Computed values

| Formula | Symmetry | Method | Remark | Result |
|---|---|---|---|---|
| cubic perovskite BaGeO3 | - | LDA | - | calculated energy band gap 0.00 eV |
| Sn2GeSe6 | P-31m | SevenNet-0+D3(BJ) (machine-learned potential) | without LO-TO splitting | highest phonon wavenumber at q = 0 (without LO–TO splitting) 207 1/cm |